First-principles data

TaAl₅ in R3̄c, +1.5% uniaxial strain along [0001]; PBEsol (remark: doubtful); strain energy per atom: 2.752 meV per atom
NaHTeO₄ in P2₁/c; r2SCAN; D_calc: 3.816 g/cc; average nearest-neighbour interatomic distance: 1.624 angstrom; lattice constant a: 5.512 angstrom; lattice parameter b: 8.085 angstrom; unit-cell edge length c: 8.870 angstrom; ∠(a, c) of the conventional cell: 108.3 degrees
Ni₄GeSi₃ in P2₁, at 8 GPa; PBE; computed band gap Eg: 0.0 eV
AgLi6BiO6 in R-3m; PBE; D_calc: 4.986 g/cc; average nearest-neighbour interatomic distance: 2.026 angstrom; lattice constant a: 8.454 angstrom; unit-cell edge length c: 7.336 angstrom; Ag-site bond length averaged over the 24 nearest neighbours: 3.052 angstrom
Mg₃Zn₅O₈ in P3m1, P3m1 order with 12% unlike pairs; HSE03; computed band gap Eg: 2.6 eV
EuPb₃ in P4/mmm, +5.4% shear strain between [110] and [001]; PBEsol; average nearest-neighbour interatomic distance: 3.359 angstrom; minimum distance from Eu to its nearest neighbors: 3.359 angstrom; maximum first-shell bond length around europium: 3.489 angstrom
CaCoNiAs₂ in I4̄m2; PBEsol; average DOS within approximately ±0.2 eV of the Fermi level: 0.779 states/eV per atom; spin polarisation near the Fermi level: -31.95 %; highest spin magnetic moment among all atomic sites: 0.621 Bohr magnetons
bismuth(III) chloride (BiCl₃) in Pm3̄m, -1% biaxial strain in the (001) plane; PBEsol; D_calc: 3.443 g/cc; average nearest-neighbour interatomic distance: 2.666 angstrom; minimum distance from Cl to its nearest neighbors: 2.659 angstrom; maximum first-shell bond length around chlorine: 2.689 angstrom; lattice strain perpendicular to the (001) planes: 0.138 % [expt.: unstrained BiCl3 (Pna21): density 4.75 g/cm³ (given as specific gravity)]
Mn₃Ni₃Sn₂ in Amm2, -1.2% biaxial strain in the (001) plane; PBEsol; lattice constant a: 4.151 angstrom; lattice parameter b: 5.273 angstrom; unit-cell edge length c: 9.450 angstrom; D_calc: 9.287 g/cc; average nearest-neighbour interatomic distance: 2.501 angstrom; minimum distance from Ni to its nearest neighbors: 2.481 angstrom
Hf2SSe2Te in P3m1, +2.4% biaxial strain in the (0001) plane; PBE+D3(BJ); lattice strain perpendicular to the (0001) planes: -1.232 %
InSn in Cmme, at 1 GPa; MACE-MPA-0 (machine-learned potential) (remark: doubtful: it relaxed to a cell whose proportions differ from the given one's by over 8%); lowest zone-center optical phonon frequency (negative if imaginary): 31.01 cm⁻¹
TeSe5 in C2, +1.2% biaxial strain in the (001) plane; PBE+D3(BJ); strain energy per atom: 0.316 meV per atom; average in-plane normal stress (+ tensile, − compressive): 0.373 GPa
Pb4Ti2Sb2O13 in Imm2; PBE (remark: doubtful); directionally averaged hole effective mass (harmonic mean): 0.895 m₀
2H-plumbous iodide, +3% biaxial strain in the (0001) plane, other dimensions held; rev-vdW-DF2; strain energy per atom: 7.644 meV per atom; average in-plane normal stress (+ tensile, − compressive): 0.909 GPa
TaVO₅ in Cmmm, on the lattice of TaNbO5; r2SCAN; average DOS within approximately ±0.4 eV of the Fermi level: 0.144 states/eV per atom
TiVO₃ in R3c, -2% biaxial strain in the (10-10) plane; PBE; highest spin magnetic moment among all atomic sites: 1.784 Bohr magnetons; strain energy per atom: 8.248 meV per atom; average in-plane normal stress (+ tensile, − compressive): -6.180 GPa
In₅Al₂PAs₆ in Imm2, -1.5% biaxial strain in the (001) plane; PET-OMat-S+D3(BJ) (machine-learned potential); mean atomic volume: 26 Å³ per atom
CrSi in P63/mmc; AM05; formation energy per atom: 0.5 eV atom⁻¹ [expt.: CrSi (P213): formation enthalpy -13.1 kcal/mol, or -0.284 eV/atom (298 K)]
ScSbSeTe₂, sheet, -0.5% uniaxial strain along a shortest lattice vector; HSE06 (remark: doubtful); valence band maximum below the vacuum level: 6.2 eV
zinc-blende AlAs in F-43m; LDA; computed band gap Eg: 1.3 eV [expt.: band gap 2.13 eV (zincblende, 300 K, indirect)]
HfTi₃C₂N₂ in Pmm2, +1.5% uniaxial strain along [010]; PET-OMAD-S (machine-learned potential); strain energy per atom: 3.646 meV per atom; uniaxial stress (tension positive): 7.427 GPa
In₂Al₅AsSb₄P₂ in Cm, -1% uniaxial strain along [100]; PBEsol; lattice constant a: 18.20 angstrom; lattice parameter b: 4.243 angstrom; unit-cell edge length c: 10.38 angstrom; D_calc: 4.399 g/cc; average nearest-neighbour interatomic distance: 2.520 angstrom; minimum distance from P to its nearest neighbors: 2.387 angstrom
CdI2-type stannic selenide, +2% uniaxial strain along [1-100], other dimensions held; HSE06@PBE; computed lowest direct band-gap energy E_dir: 1.271 eV [expt.: unstrained SnSe2 (CdI2 type, P-3m1): smallest direct gap 1.62 eV (single crystal, 300 K, forbidden direct transitions, optical absorption edge)]
BaSrHf₂O₆ in P4/mmm, +2% uniaxial strain along [001]; PBEsol; lattice constant a: 4.119 angstrom; unit-cell edge length c: 8.431 angstrom; D_calc: 7.870 g/cc; average nearest-neighbour interatomic distance: 2.239 angstrom; minimum distance from Sr to its nearest neighbors: 2.908 angstrom; maximum first-shell bond length around strontium: 2.913 angstrom
C15 Be₂Ta, at 12 GPa; r2SCAN; lattice constant a: 6.375 angstrom; D_calc: 10.20 g/cc; average nearest-neighbour interatomic distance: 2.383 angstrom; minimum distance from Be to its nearest neighbors: 2.254 angstrom; maximum first-shell bond length around beryllium: 2.254 angstrom; volume change: -6.023 % [expt.: Be2Ta (C15, Fd-3m) at ambient pressure: a = 6.507 Å; Be2Ta (Fd-3m) at ambient pressure: density 9.79 g/cm³ (powder, pycnometry)]
Cu₂Al₃ in P3̄m1, +1.6% biaxial strain in the (0001) plane; LDA; average DOS within approximately ±0.2 eV of the Fermi level: 0.272 states/eV per atom; strain energy per atom: 6.214 meV per atom; average in-plane normal stress (+ tensile, − compressive): 4.026 GPa
Sn3Si5 in P3m1; PBE (remark: without LO-TO splitting); highest phonon wavenumber at q = 0 (without LO–TO splitting): 433 cm⁻¹
Zr₁₁VO₂₄ in Pmm2, +2% biaxial strain in the (001) plane; PBE; highest spin magnetic moment among all atomic sites: 0.728 Bohr magnetons; strain energy per atom: 13.47 meV per atom; average in-plane normal stress (+ tensile, − compressive): 9.139 GPa
CeMoSi in P4/nmm; MACE-MPA-0 (machine-learned potential); mean atomic volume: 20 Å³ per atom
Ga₅PAs₄ in R3m; PET-OMat-S (machine-learned potential); formation energy per atom: -0.3 eV atom⁻¹
scandium orthotantalate (ScTaO₄) in P4̄m2; PBE; mean atomic volume: 11 Å³ per atom
TiTaNbC3 in I4mm; PBE; computed band gap Eg: 0.0 eV